First-principles data

I/Si(100), coverage 10.2 I nm⁻², adsorbed on the clean p(2×2) buckled-dimer reconstruction, 1.18 nm² cell / HSE06//r2SCAN+rVV10 (remark: a rebuilt layer, which a real surface needn't reach; r2SCAN+rVV10 missed its lab check on level shifts) / energy of the highest occupied electronic state in the slab's upper half, with the vacuum level at zero -6.05 eV / local LUMO energy in the slab's upper half (vacuum level as zero) -4.19 eV
Ge(111), with one H on each top Ge atom, after replacing 0.8 H per nm² by Cl, 1.25 nm² cell / r2SCAN+rVV10 (remark: this method missed its lab check on level shifts) / energy of the highest occupied electronic state in the slab's upper half, with the vacuum level at zero -4.84 eV / local LUMO energy in the slab's upper half (vacuum level as zero) -4.04 eV
pristine rutile GeO2(110) after substitution of 2 Br for each of 3.7 O/nm², 1.07 nm² cell / HSE06//r2SCAN+rVV10 (remark: a rebuilt layer, which a real surface needn't reach; sensitive to the slab's thickness; this coverage is unstable against its neighbours, or a lower structure was missed) / energy of the highest occupied electronic state in the slab's upper half, with the vacuum level at zero -7.73 eV / local LUMO energy in the slab's upper half (vacuum level as zero) -4.97 eV